Simulation summary

GFN1-xTB (tight binding) predicts that ordered AgCl0.5I0.5 [R-3m, No. 166] has a Debye temperature (elastic) of 161.6 K. GGA-PBE gives ScLu2AlO6 [P-6m2, No. 187] a Debye temperature (elastic) of 478.6 K. GGA-PBE gives SrBaTi2O6 [Fm-3m] a Debye temperature (elastic) of 628.1 K. r²SCAN gives Cd5ZnS5Se [P31m] a Debye temperature (elastic) of 225.8 K. r²SCAN gives ScGa2N3 [Imm2] a Debye temperature (elastic) of 531.3 K. GGA-PBE gives HfNbC2 [P4/mmm, No. 123] a Debye temperature (elastic) of 628.6 K. PET-MAD-S 1.6 (machine-learned potential) predicts that lanthanum monotelluride (LaTe) [P63mc, No. 186] has a Debye temperature (elastic) of 116.5 K. Experimentally, LaTe (NaCl type, Fm-3m) has a Debye temperature of 175 K (calorimetric, from specific heat at helium temperatures). GGA-PBEsol gives zirconium germanate (ZrGeO4) [Cmmm, No. 65] a Debye temperature (elastic) of 646.5 K. GGA-PBEsol gives ordered Cd0.5Hg0.5Se [P-4m2, No. 115] a Debye temperature (elastic) of 159.7 K. SevenNet-l3i5 (machine-learned potential) gives InGa3N2As2 [Pm, No. 6] a Debye temperature (elastic) of 258.7 K. GGA-PBEsol gives InAl2Sb3 [P3m1] a Debye temperature (elastic) of 246.3 K. GGA-PBEsol predicts that CdMg4S3Se2 [R3m, No. 160] has a Debye temperature (elastic) of 264.3 K. GGA-PBEsol predicts that Pb3SSe2 [Immm] has a Debye temperature (elastic) of 213.3 K. GGA-PBE gives TiWO4 [Cmmm, No. 65] a Debye temperature (elastic) of 575.2 K. GGA-PBE predicts that bcc iron has a Debye temperature (elastic) of 477.6 K. In the lab, it shows a Debye temperature of 460 K (α, calorimetric, specific heat). GGA-PBEsol gives MoZrN2 [P4/mmm, No. 123] (in the unit cell of HfZrN2) a Debye temperature (elastic) of 515.7 K.